Calculated properties

Compound	Symmetry	Functional	net spin moment [μB/atom]
Sr2LuTaO6	P21/m	r2SCAN meta-GGA	0.00
CsAgFeTe2	I-4m2	r²SCAN+rVV10	0.00
Tl$_5$Nb$_2$S$_4$Br$_9$	Immm, No. 71	r²SCAN+rVV10	0.00
YAuTe$_2$	Pnnm, No. 58	r²SCAN+rVV10	0.00
LaCuAs	P6$_3$/mmc, No. 194	DFT (PBE)	0.00
Ba$_2$NiSbO$_6$	R$\bar{3}$m, No. 166	r²SCAN+U	0.00
α-BiB3O6	C2	optB86b-vdW	0.00
NaMn2Si2	I4/mmm	r2SCAN meta-GGA	0.00